Task: estimate the r²SCAN result for B3H12U (Fm-3c).
Answer: mean net atomic charge of U from Bader analysis 2.08 e, mean net atomic charge of B from Bader analysis 1.80 e and mean net atomic charge of H from Bader analysis -0.62 e

Q: What does r²SCAN + spin-orbit coupling give for CaBi2O(BO3)2 (Pnma)?
A: The energy separation of the spin-split valence bands is 0.00 meV, the valence-band spin-splitting coefficient α is 0.00 eV Å, the spin-orbit-induced spin splitting in the conduction band is 0.00 meV and the conduction-band spin-splitting coefficient α is 0.00 eV Å.

Q: What does r²SCAN give for ScPtIn (Pnma)?
A: The σ_abs/V for a small spherical nanoparticle in water at λ = 400–700 nm is 17 μm²/μm³ and the σ_abs/V for a small spherical nanoparticle in water at λ = 700–1350 nm is 5.7 μm²/μm³.

Task: estimate the r²SCAN result for Zr2AuGa2 (C2/m).
Answer: volume 19 A^3/atom